When Cl4Fr2Sn [I4/mmm, #139] is calculated with r2SCAN+rVV10 shifted to the HSE06 gap, the n_⊥c (λ = 589 nm) is 2.69 and the refractive index n in the crystallographic c direction at λ = 589 nm is 1.90.
When Ca2IrO6Zn [C2/m, #12] is calculated with r2SCAN shifted to the HSE06 gap, the n(589 nm) at 28° from the a axis is 3.03, the n(589 nm) at 62° from the a axis is 3.37 and the refractive index n at 23° from [010] (λ = 589 nm) is 3.53.
We ran r2SCAN shifted to the HSE06 gap+SOC on ITaTe4 [P-1, #2] and found that its n_a(589 nm) is 2.30, its refractive index n at 32° from [010] (λ = 589 nm) is 3.64 and its refractive index at 589 nm at 58° to the c axis is 4.82.
We ran r2SCAN shifted to the HSE06 gap on BaCuCmO2(BO3) [P4bm, #100] and found that its n_⊥c (λ = 589 nm) is 2.27 and its refractive index n in the crystallographic c direction at λ = 589 nm is 1.92.
We ran r2SCAN shifted to the HSE06 gap on hexagonal NiS and found that its n_⊥c (λ = 589 nm) is 4.09 and its refractive index n in the crystallographic c direction at λ = 589 nm is 4.19.
When C12H14CuN4O4 [P21, #4] is calculated with r2SCAN+rVV10 shifted to the HSE06 gap, the refractive index at 589 nm at 44° to the c axis is 1.61, the n(589 nm) at 44° from the a axis is 1.70 and the b-axis refractive index at 589 nm is 1.71.
We ran r2SCAN shifted to the HSE06 gap on ErK3O6Sm2 [C2/m, #12] and found that its n(589 nm, E ⊥ ab) is 1.79, its n_a(589 nm) is 1.88 and its b-axis refractive index at 589 nm is 1.88.
We ran r2SCAN shifted to the HSE06 gap on Na2TiSi4O11·2H2O [P21/c, #14] and found that its n(589 nm) at 54° from the a axis is 1.63, its b-axis refractive index at 589 nm is 1.63 and its refractive index at 589 nm at 31° to the c axis is 1.65.
When AcMgO6Tc [P312, #149] is calculated with r2SCAN shifted to the HSE06 gap, the n_⊥c (λ = 589 nm) is 2.63 and the refractive index n in the crystallographic c direction at λ = 589 nm is 2.73.
When As4K2Zn5 [Cmcm, #63] is calculated with r2SCAN shifted to the HSE06 gap, the n_a(589 nm) is 4.29, the b-axis refractive index at 589 nm is 4.27 and the refractive index n in the crystallographic c direction at λ = 589 nm is 4.08.
We ran r2SCAN shifted to the HSE06 gap on Li4ScOsO6 [C2] and found that its n(589 nm, E ⊥ ab) is 2.09, its n_a(589 nm) is 2.17 and its b-axis refractive index at 589 nm is 2.18.
We ran r2SCAN shifted to the HSE06 gap on CaPb3Cl4F4 [P4mm] and found that its n_⊥c (λ = 589 nm) is 2.07 and its refractive index n in the crystallographic c direction at λ = 589 nm is 1.98.